*CHCHO + *O → *CHCO + *OH on Rh(100) was studied in harmonic transition-state theory on rev-vdW-DF2 (remark: this method missed its lab check on barriers), where its log10 of the forward rate coefficient in s⁻¹ per surface site at 200 °C, for unit coverages of the reactants equals -2.3, its log10 of the forward rate coefficient in s⁻¹ per surface site at 300 °C, for unit coverages of the reactants equals 0.3, its log10 of the forward rate coefficient in s⁻¹ per surface site at 400 °C, for unit coverages of the reactants equals 2.2 and its log10 of the backward rate constant in site⁻¹ s⁻¹ at 300 °C and unit coverages equals -2.1.
the reaction Ir(CH2CHCH2)3* + O* → Ir(CH2CHCH2)2(CH2CHCH)* + OH* on Ir(100) was studied in harmonic transition-state theory on RPBE//rev-vdW-DF2 (remark: a lower path, on which other bonds change too, may exist), where its log10 of the forward rate coefficient in s⁻¹ per surface site at 200 °C, for unit coverages of the reactants equals 8.8, its log10 of the forward rate coefficient in s⁻¹ per surface site at 300 °C, for unit coverages of the reactants equals 9.5, its log10 of the forward rate coefficient in s⁻¹ per surface site at 400 °C, for unit coverages of the reactants equals 10.0 and its log10 of the backward rate constant in site⁻¹ s⁻¹ at 300 °C and unit coverages equals -13.8.
the reaction MoH2Cp2* → MoH2(cyclo[CCHCHCHCH])(Cp)* + H* on Mo(321) precovered with 1.8 (Cp) per nm² (1.67 nm² cell) was studied in harmonic transition-state theory on RPBE//rev-vdW-DF2 (remark: an adsorbate's ring lies on the surface, and has nearly left its metal; an adsorbed state may be short-lived; it may split as it lands; may be too fast, as any rise to the separated fragments isn't counted), where its base-10 logarithm of the forward reaction rate constant in s⁻¹ at 200 °C equals 4.6, its base-10 logarithm of the forward reaction rate constant in s⁻¹ at 300 °C equals 5.9 and its base-10 logarithm of the forward reaction rate constant in s⁻¹ at 400 °C equals 6.8.
Within harmonic transition-state theory on r2SCAN+rVV10//rev-vdW-DF2, the bond scission of adsorbed Ru(CH2CHCH2)2 that gives Ru(CH2CHCH2)(CH2CCH2)* and H* on ruthenium (0001) (remark: the same calculation in rev-vdW-DF2 missed its lab check on barriers) is found to have a base-10 logarithm of the forward reaction rate constant in s⁻¹ at 200 °C of 8.3, a base-10 logarithm of the forward reaction rate constant in s⁻¹ at 300 °C of 9.1, a base-10 logarithm of the forward reaction rate constant in s⁻¹ at 400 °C of 9.7 and a log10 of the backward rate constant in site⁻¹ s⁻¹ at 300 °C and unit coverages of 4.3.